| crystal | space group | system | theory | remark | result |
|---|---|---|---|---|---|
| transition state for the gas-phase ligand-exchange reaction RhF$_6$ + TiCl$_4$ → RhClF$_5$ + TiCl$_3$F | - | quartet path | ωB97X-D3(BJ) | - | length of the breaking Rh–F bond 3.11 Å; MBO(Rh–F) for the breaking bond 0.04; length of the breaking Ti–Cl bond 2.45 Å; MBO(Ti–Cl) for the breaking bond 0.59; forming Rh–Cl bond length 3.55 Å; Mayer's bond order for the nascent rhodium-chlorine bond 0.06 |
| In at the coincidence interface of Rh(111) with Ti-terminated TiN(111) | - | substituting on the most open Rh site, one solute atom per 1.00 nm², matched at 16:13 surface cells, rotated by 13.9°, TiN strained by -0.4% and -0.4% | r²SCAN | not checked against measurements; an idealized interface, with no sites tried inside the TiN | energy of the segregated solute minus that of the solute on a substitutional site in bulk Rh 0.62 eV |
| MgO | Fm-3m | Tc on Mg's site, net spin 2 μB at charge +1 and 1 μB at charge 0 | HISS | the carrier changes its orbital on the way; from an extrapolated curve; such barriers missed their lab check, and real ones can be far lower | electron capture barrier E$_b$ (classical, CCD, initial charge state q = +1) 0.66 eV; classical hole capture barrier at charge 0 from the configuration coordinate diagram 2.30 eV |
| bare Pt(111) surface | - | ordered monolayer of C6H6O (R-OH → RO* + ½ H2, R = phenyl) | r2SCAN+rVV10 on rev-vdW-DF2 geometries | this kind of calculation missed its lab check | SAM packing density with the lowest energy per adsorbate (3.75 vs 4.28 vs 5) 3.75 molecules/nm² |
| gas-phase conversion of Mo(OH)F$_5$ to Mo(OH)$_2$F$_4$ via protonolysis by H$_2$O with release of HF | - | - | ωB97X-D3(BJ) | - | entropy of reaction at 298 K and 1 bar -18.8 J/(mol K); ΔZPE of reaction -0.6 kJ/mol |
| the reaction SiH3CH3* → SiH2CH3* + H* on Si-terminated tetragonal MoSi2(112) precovered with 16.9 F per nm² | - | 1.24 nm² cell | RPBE//rev-vdW-DF2 | the surface itself rearranges; the layer rearranges into a higher form than its reference, and a lower one may exist; an adsorbed state may be short-lived; the layer has a lower arrangement that the search missed; may include a further rebuilding of the surface; only an estimate, as no saddle converged | reverse barrier referenced to the products adsorbed separately 0.85 eV |
| surface reaction SiH$_4$* → SiH$_3$* + H* on silicon-terminated CoSi$_2$(111) precovered with 1.8 PF$_3$/nm² | - | 1.12 nm² cell | rev-vdW-DF2 | not checked against measurements | energy of reaction with all species adsorbed separately -0.85 eV |
| α-Al2O3 | R-3c | Mo on Al's site, net spin 1 μB at charge +2 and 2 μB at charge +1 | DD-r2SCAN | - | mass-weighted structural difference ΔQ = (Σ m$_i$ ΔR_i²)^½ between charge states +2 and +1 1.21 amu^½ Å; maximum atomic displacement between charge states +2 and +1 0.14 Å |